Computed values

ordered Si0.75Ge0.25S2 [P1, No. 1] by DFT-LDA (remark: doubtful: it includes the strain energy of another functional's geometry) → mixing energy relative to SiS2 and GeS2 in the P21/c structure 0.549 meV per atom
ordered Si0.5Ge0.5S2 [P21, No. 4] by r2SCAN meta-GGA (remark: doubtful: it includes the strain energy of another functional's geometry) → mixing energy relative to SiS2 and GeS2 in the P21/c structure 0.160 meV per atom